First-principles data

When Zn2SeTe in P-6m2 is calculated with LDA (VWN), the electronic density of states near the Fermi level (within about 0.2 eV) is 0.245 states/eV per atom and the ⟨vF⟩ is 5.164 10⁵ m/s.